First-principles data

We ran ωB97M-V//ωB97X-D3(BJ) on the gas-phase dissociative ionization e⁻ + ZnMe2(NMe3) → ZnMe2⁺ + NMe3 + 2 e⁻ (remark: not checked against measurements) and found that its thermodynamic threshold energy at 0 K is 9.43 eV.

We ran DFT (PBEsol) on the band of the Si-H stretch of SiH3 bonded to Si (one mode per cell) at the reacting site after the step SiH3Cl(g) → SiH3* + Cl* (at two bonded surface atoms (bare Si and bare Si)) on Si(110) surface with all other sites capped by H (1.3 nm² cell) (remark: the product may have lower forms) and found that its harmonic wavenumber is 2168 cm⁻¹.